{"formula": "SrAl2SnO6", "sg": "No. 44", "xc": "GGA-PBE", "ρ [g/cc]": 5.455, "mean distance to the closest neighbouring atom [Å]": 1.968, "unit cell dimension a [Å]": 5.478, "b [Å]": 7.576, "c-axis length [Å]": 5.227, "mean bond length between the Sn site and its 5 nearest neighbours [Å]": 2.117}
{"formula": "WS3", "sg": "No. 129", "xc": "GGA-PBEsol", "ρ [g/cc]": 4.010, "mean distance to the closest neighbouring atom [Å]": 2.210, "unit cell dimension a [Å]": 6.294, "c-axis length [Å]": 5.853, "minimum nearest-neighbour distance for W [Å]": 2.117}
{"formula": "BiCu3S3", "sg": "No. 148", "experiment": "BiCu3S3 (wittichenite, P212121): density 6.19 g/cm³ (synthetic)", "xc": "GGA-PBEsol", "ρ [g/cc]": 6.549, "mean distance to the closest neighbouring atom [Å]": 2.386, "unit cell dimension a [Å]": 6.656, "c-axis length [Å]": 19.66, "mean bond length between the Bi site and its 6 nearest neighbours [Å]": 2.831}
{"formula": "AuNiAl4", "sg": "Cccm", "xc": "GGA-PBEsol", "ρ [g/cc]": 6.567, "mean distance to the closest neighbouring atom [Å]": 2.547, "unit cell dimension a [Å]": 5.016, "b [Å]": 8.647, "c-axis length [Å]": 8.479, "mean bond length between the Ni site and its 10 nearest neighbours [Å]": 2.555}